{"formula": "BiCa2Pd2", "sg": "C2/c", "xc": "r2SCAN", "cell volume per atom [Å3/atom]": 23.4}
{"formula": "MoRuGe", "sg": "P-6m2", "case": "(11-20) surface, 8.4 Å film", "xc": "HSE06", "average DOS within approximately ±0.2 eV of the Fermi level [states/eV per atom]": 0.648}